Simulation summary

Within r2SCAN+rVV10 with HSE06 band edges, magnesium incorporated on the indium sublattice (MgIn) in Cu2InGaTe2Se2 (#5) is found to have an acceptor ionization energy (0/-) of 0.03 eV and an acceptor level (0/-) below E_c of 0.94 eV.